Crystal  System  Method  Remark  Adsorption energy (negative if bound) [eV]
BF3 adsorbed on bare anatase TiO2(101)  coverage 0.86 per nm², intact  HSE06-D3//r2SCAN+rVV10  not checked against measurements  -1.12